## monoclinic C2H3CuN4 in P2_1/c
r2SCAN+rVV10 shifted to the HSE06 gap results
zero-frequency electronic refractive index: 1.89
electronic part of the relative permittivity (ε_el): 3.56
refractive index at a wavelength of 589 nm: 1.93
long-wavelength refractive-index anisotropy: 0.276
refractive-index anisotropy at 589 nm: 0.298
Abbe number V_d: 25

## orthorhombic I3RbYb in Pnma
r2SCAN+rVV10 shifted to the HSE06 gap results
zero-frequency electronic refractive index: 1.86
electronic part of the relative permittivity (ε_el): 3.44
refractive index at a wavelength of 589 nm: 1.91
long-wavelength refractive-index anisotropy: 0.029
refractive-index anisotropy at 589 nm: 0.046
Abbe number V_d: 21

## monoclinic Cl7FrHg3 in C2/m
r2SCAN+rVV10 shifted to the HSE06 gap results
zero-frequency electronic refractive index: 1.93
electronic part of the relative permittivity (ε_el): 3.72
refractive index at a wavelength of 589 nm: 1.98
long-wavelength refractive-index anisotropy: 0.279
refractive-index anisotropy at 589 nm: 0.310
Abbe number V_d: 23

## Cd2OS in I-42d
r2SCAN shifted to the HSE06 gap results
zero-frequency electronic refractive index: 2.34
electronic part of the relative permittivity (ε_el): 5.45
refractive index at a wavelength of 589 nm: 2.43
long-wavelength refractive-index anisotropy: 0.001
refractive-index anisotropy at 589 nm: 0.092
optical absorption edge at 1 μm⁻¹ (direct transitions only): 1.38 eV

## K2Cu(SO4)2·6H2O in P21/c
r2SCAN shifted to the HSE06 gap results
zero-frequency electronic refractive index: 1.47
electronic part of the relative permittivity (ε_el): 2.16
refractive index at a wavelength of 589 nm: 1.48
long-wavelength refractive-index anisotropy: 0.008
refractive-index anisotropy at 589 nm: 0.008
Abbe number V_d: 98
experimental value: refractive index 1.4975 (single crystal, at 434 nm, middle principal value), size of the birefringence 0.0184 (monoclinic Tutton's salt, single crystal, at 589 nm)

## tetragonal NaPPtS4 in I4/mcm
r2SCAN shifted to the HSE06 gap results
zero-frequency electronic refractive index: 2.25
electronic part of the relative permittivity (ε_el): 5.07
refractive index at a wavelength of 589 nm: 2.36
long-wavelength refractive-index anisotropy: 0.497
refractive-index anisotropy at 589 nm: 0.602
Abbe number V_d: 14

## rhombohedral AuNa2Rb3Sb2 in R-3m
r2SCAN+rVV10 shifted to the HSE06 gap results
zero-frequency electronic refractive index: 2.72
electronic part of the relative permittivity (ε_el): 7.39
refractive index at a wavelength of 589 nm: 3.75
long-wavelength refractive-index anisotropy: 0.647
refractive-index anisotropy at 589 nm: 1.447
optical absorption edge at 1 μm⁻¹ (direct transitions only): 2.00 eV

## monoclinic I6K2RbTl3 in C2/m
r2SCAN shifted to the HSE06 gap with spin–orbit coupling results
zero-frequency electronic refractive index: 2.03
electronic part of the relative permittivity (ε_el): 4.13
refractive index at a wavelength of 589 nm: 2.14
long-wavelength refractive-index anisotropy: 0.010
refractive-index anisotropy at 589 nm: 0.017
Abbe number V_d: 13

## monoclinic Pa2Pb3Se8 in C2/m
r2SCAN shifted to the HSE06 gap with spin–orbit coupling results
zero-frequency electronic refractive index: 2.96
electronic part of the relative permittivity (ε_el): 8.75
refractive index at a wavelength of 589 nm: 3.51
long-wavelength refractive-index anisotropy: 0.548
refractive-index anisotropy at 589 nm: 0.916
optical absorption edge at 1 μm⁻¹ (direct transitions only): 1.78 eV

## monoclinic GaLi4O6Ta in C2
r2SCAN shifted to the HSE06 gap results
zero-frequency electronic refractive index: 1.90
electronic part of the relative permittivity (ε_el): 3.60
refractive index at a wavelength of 589 nm: 1.93
long-wavelength refractive-index anisotropy: 0.068
refractive-index anisotropy at 589 nm: 0.074
Abbe number V_d: 42

## triclinic MnO8P2Sr in P-1
r2SCAN+U shifted to the HSE06 gap results
zero-frequency electronic refractive index: 1.91
electronic part of the relative permittivity (ε_el): 3.66
refractive index at a wavelength of 589 nm: 2.05
long-wavelength refractive-index anisotropy: 0.195
refractive-index anisotropy at 589 nm: 0.263
optical absorption edge at 1 μm⁻¹ (direct transitions only): 2.38 eV

## tetragonal Cl6GaNaTh in P4_2nm
r2SCAN+rVV10 shifted to the HSE06 gap results
zero-frequency electronic refractive index: 1.78
electronic part of the relative permittivity (ε_el): 3.17
refractive index at a wavelength of 589 nm: 1.82
long-wavelength refractive-index anisotropy: 0.027
refractive-index anisotropy at 589 nm: 0.028
Abbe number V_d: 27